1. amorphous AlF3, reaction AlCl* + F* + SiCl4(g) → AlCl2* + SiFCl3(g) at a top Al atom (originally bonded to 5 F), 1.39 nm² cell: HSE06-D3(BJ)//r2SCAN+rVV10 (remark: not checked against measurements; one site of one small amorphous model) reaction energy of the ligand's uptake -0.11 eV
2. fluorinated hexagonal wurtzite (P6_3mc) ZnO(10-10) with 11.9 F/nm², reaction Zn(hfac)* + F* + Hhfac(g) → Zn(hfac)2* + HF(g) at a top Zn atom (originally bonded to 4 F and 1 O), A = 1.34 nm² per surface cell: r2SCAN+rVV10 (remark: not checked against measurements; the surface is metastable, as it has a lower form) reaction energy of the ligand's uptake -0.62 eV
3. clean Y2O3(111), bixbyite (D5_3) structure, reaction Y* + Hhfac(g) → Y(hfac)* + H* (on O) at a top Y atom (originally bonded to 5 O), A = 1.94 nm² per surface cell: RPBE//r2SCAN+rVV10 (remark: not checked against measurements; a state may be metastable) reaction energy of the ligand's uptake -1.63 eV
4. (001)-oriented CuCl2 surface, reaction Cu* + Cl* + C2H6(g) → Cu(C2H5)* + HCl(g) at a top Cu atom (originally bonded to 4 Cl), A = 1.67 nm² per surface cell: HSE06-D3(BJ)//r2SCAN+rVV10 (remark: not checked against measurements; a lower magnetic state may exist; a state may be metastable; an electron also moves, which the equation doesn't show; its electronic state is in doubt) reaction energy of the ligand's uptake 1.95 eV
5. bare beta-Ga2O3(010), reaction Ga(acac)* + Hacac(g) → Ga(acac)2* + H* (on O) at a top Ga atom (originally bonded to 3 O), A = 1.37 nm² per surface cell: r2SCAN+rVV10 (remark: not checked against measurements; a state may be metastable; crowded by its periodic images; the surface is metastable, as it has a lower form) reaction energy of the ligand's uptake -2.87 eV
6. HfF4(100) with one added HfF4 unit, reaction Hf(acac)* + F* + Sn(acac)2(g) → Hf(acac)2* + SnF(acac)(g) at the added Hf atom (originally bonded to 6 F), A = 1.52 nm² per surface cell: ωB97M-V//r2SCAN+rVV10 (remark: not checked against measurements) reaction energy of the ligand's uptake -0.81 eV
7. fluorinated rutile SnO2 (110) facet with 9.3 × 10¹⁴ F atoms/cm², reaction Sn* + F* + Hhfac(g) → Sn(hfac)* + HF(g) at a top Sn atom (originally bonded to 5 O and 1 F), A = 1.29 nm² per surface cell: r2SCAN+rVV10 (remark: not checked against measurements; sensitive to the slab's thickness) reaction energy of the ligand's uptake 0.27 eV
8. m-ZrO2(-111) fluorinated to 18.0 F per nm², reaction Zr(CH3)* + F* + CH4(g) → Zr(CH3)2* + HF(g) at a top Zr atom (originally bonded to already come out onto the surface, 6.4 Å from its site, and has 6 F), rebuilt surface, 1.33 nm² simulation cell: rev-vdW-DF2//r2SCAN+rVV10 (remark: not checked against measurements; includes a rearrangement of the surface; the surface has many rebuilt forms, and lower ones may exist; the surface is metastable, as it has a lower form) reaction energy of the ligand's uptake 2.45 eV
9. amorphous Al2O3 film surface carrying 7.2 fluorine atoms per nm², reaction Al(CH3)2* + F* + CH4(g) → Al(CH3)3* + HF(g) at a top Al atom (originally bonded to 2 O and 2 F), A = 1.11 nm² per surface cell: rev-vdW-DF2//r2SCAN+rVV10 (remark: not checked against measurements; a state may be metastable; one patch of a glass that a learned potential made; the surface is metastable, as it has a lower form) reaction energy of the ligand's uptake 3.23 eV
10. β-Si3N4(0001) with 6.0 F and 6.0 NH per nm², reaction Si* + F* + Si(CH3)3(OCH3)(g) → Si(OCH3)* + SiF(CH3)3(g) at a top Si atom (originally bonded to 3 N and 1 F), 1.50 nm² cell: HSE06-D3(BJ)//r2SCAN+rVV10 (remark: not checked against measurements) reaction energy of the ligand's uptake -0.17 eV
11. HfF4 in the amorphous phase, reaction Hf* + F* + HCOOH(g) → Hf(HCOO)* + HF(g) at a top Hf atom (originally bonded to 6 F), A = 1.39 nm² per surface cell: r2SCAN+rVV10 (remark: not checked against measurements; one site of one small amorphous model) reaction energy of the ligand's uptake -0.37 eV
12. m-HfO2(-111) chlorinated to 9.2 Cl per nm², reaction Hf* + TMEDA(g) → Hf(TMEDA)* (TMEDA = tetramethylethylenediamine) at a top Hf atom (originally bonded to 4 O and 3 Cl), A = 1.31 nm² per surface cell: HSE06-D3(BJ)//r2SCAN+rVV10 (remark: not checked against measurements; includes the strain of a crowded layer; may include a rearrangement of the surface) reaction energy of the ligand's uptake -1.70 eV
13. (0001)-oriented LaF3 surface, reaction La(OCH3)* + F* + Si(CH3)3(OCH3)(g) → La(OCH3)2* + SiF(CH3)3(g) at a top La atom (originally bonded to 9 F), A = 1.33 nm² per surface cell: r2SCAN+rVV10 (remark: not checked against measurements) reaction energy of the ligand's uptake -0.01 eV
14. GaF3(01-12) (6-fold coordinated site), reaction Ga* + F* + CH4(g) → Ga(CH3)* + HF(g) at a top Ga atom (originally bonded to 6 F), A = 2.01 nm² per surface cell: RPBE//r2SCAN+rVV10 (remark: not checked against measurements; a state may be metastable) reaction energy of the ligand's uptake 0.80 eV
15. AlOF in the amorphous phase, reaction Al(PMe3)* + PMe3(g) → Al(PMe3)2* at a top Al atom (originally bonded to 4 F and 2 O), rebuilt surface, 1.39 nm² simulation cell: RPBE//r2SCAN+rVV10 (remark: not checked against measurements; a state may be metastable; one site of one small amorphous model) reaction energy of the ligand's uptake 0.51 eV
16. ScF3(100) at its fivefold site, reaction Sc(NMe2)* + F* + HNMe2(g) → Sc(NMe2)2* + HF(g) at a top Sc atom (originally bonded to 5 F), 1.62 nm² cell: rev-vdW-DF2//r2SCAN+rVV10 (remark: not checked against measurements; a state may be metastable) reaction energy of the ligand's uptake 1.60 eV
17. CoO(100) at zero adsorbate coverage, reaction Co(HCOO)* + HCOOH(g) → Co(HCOO)2* + H* (on O) at a top Co atom (originally bonded to 5 O), A = 1.42 nm² per surface cell: r2SCAN+rVV10 (remark: not checked against measurements; a structure isn't fully relaxed) reaction energy of the ligand's uptake -1.44 eV
18. m-ZrO2(-111) fluorinated to 18.0 F per nm², reaction Zr* + F* + HBr(g) → ZrBr* + HF(g) at a top Zr atom (originally bonded to already come out onto the surface, 6.4 Å from its site, and has 6 F), rebuilt surface, 1.33 nm² simulation cell: HSE06-D3(BJ)//r2SCAN+rVV10 (remark: not checked against measurements; a state may be metastable; the surface has many rebuilt forms, and lower ones may exist; the surface is metastable, as it has a lower form) reaction energy of the ligand's uptake 0.10 eV
19. (01-12)-oriented InF3 surface, reaction In* + TMEDA(g) → In(TMEDA)* (TMEDA = tetramethylethylenediamine) at a top In atom (originally bonded to 6 F), A = 1.17 nm² per surface cell: HSE06-D3(BJ)//r2SCAN+rVV10 (remark: not checked against measurements) reaction energy of the ligand's uptake -2.12 eV
20. clean In2O3(111), bixbyite (D5_3) structure, reaction In* + CH3OH(g) → In(OCH3)* + H* (on O) at a top In atom (originally bonded to 5 O), A = 1.78 nm² per surface cell: RPBE//r2SCAN+rVV10 (remark: not checked against measurements; a state may be metastable) reaction energy of the ligand's uptake 0.04 eV
21. ZrF4 in the amorphous phase, reaction ZrCl2* + F* + HCl(g) → ZrCl3* + HF(g) at a top Zr atom (originally bonded to 6 F), A = 1.39 nm² per surface cell: HSE06-D3(BJ)//r2SCAN+rVV10 (remark: not checked against measurements; a state may be metastable; one site of one small amorphous model) reaction energy of the ligand's uptake 0.66 eV
22. amorphous SiO2 film surface carrying 4.1 fluorine atoms per nm², reaction Si* + F* + Si(CH3)3(OCH3)(g) → Si(OCH3)* + SiF(CH3)3(g) at a top Si atom (originally bonded to 3 O and 1 F), A = 1.45 nm² per surface cell: r2SCAN+rVV10 (remark: not checked against measurements; one patch of a glass that a learned potential made) reaction energy of the ligand's uptake -0.22 eV
23. δ-ZnCl2 cut to expose its (100) plane, reaction Zn* + Cl* + HCOOH(g) → Zn(HCOO)* + HCl(g) at a top Zn atom (originally bonded to 4 Cl), A = 1.82 nm² per surface cell: RPBE//r2SCAN+rVV10 (remark: not checked against measurements) reaction energy of the ligand's uptake 0.44 eV
24. CoCl2(10-14), reaction Co* + THF(g) → Co(THF)* at a top Co atom (originally bonded to 5 Cl), 1.49 nm² cell: RPBE//r2SCAN+rVV10 (remark: not checked against measurements) reaction energy of the ligand's uptake -0.17 eV